DFT results

We ran r²SCAN on the (001) surface of orthorhombic NbO(PO4) (Pnma) and found that its valence band maximum below the vacuum level is 9.08 eV.
When the (12-32) surface plane of rhombohedral Sr<sub>3</sub>GeN<sub>3</sub> (R-3) is calculated with r²SCAN, the valence band maximum below the vacuum level is 2.38 eV.
When the (0 0 1) surface plane of monoclinic LiAgVO<sub>3</sub>(OH) (P2<sub>1</sub>) is calculated with r2SCAN+rVV10, the valence band maximum below the vacuum level is 5.78 eV.
We ran r2SCAN+rVV10 on the (0 1 0) surface plane of orthorhombic Cd<sub>2</sub>SnGeN<sub>4</sub> (Pmn2<sub>1</sub>) and found that its valence band maximum below the vacuum level is 4.89 eV.